Calculated properties

At the r²SCAN+rVV10 level, monoclinic PuAg2Br6 (P21/c) shows an other spins edge below the valence band top of 0.12 eV and an other spins edge above the conduction band bottom of 1.40 eV.